First-principles data

rSCAN gives Al replacing Ga (site 2 of 3) in Ga2InAs3 in No. 25 (sublattice concentration 1/8) (remark: doubtful: it includes the strain energy of another functional's geometry) an energy of substitution of -0.36 eV. r²SCAN predicts that the (11-20) surface of Ti2InN in R3m (4.6 Å film) has an E_surf of 1.85 J m⁻². GGA-PBEsol predicts that AuAsTe(100) in No. 12 (t_film = 17.2 Å) has an E_surf of 0.50 J m⁻². r²SCAN gives Al5CuRh6(010) in No. 65 (t_film = 12.6 Å) a nearest-neighbor distance averaged over all atoms of 2.532 Å, a separation of the film's two opposite outermost atomic planes of 10.60 Å and a minimum distance between any two atoms of 2.503 Å.